Simulation summary

PBEsol predicts that Si: the Si(001) surface with 1 C, 1 O and 2 H added, structure 2a4c8d has an energy from the start of -3.44 eV.